DFT results

cubic ordered Sn0.5Si0.5O2 in F-43m, No. 216 by revPBE → electron effective mass 0.45 m_0
GaYN2 in R3m by DFT-PBEsol → electron effective mass 0.16 m_0
monoclinic ordered Sn0.5Ge0.5Bi2Se4 in C2/m, No. 12 by GLLB-SC → electron effective mass 0.18 m_0
half-Heusler ScPtSb in F-43m by DFT (LDA) → electron effective mass 1.16 m_0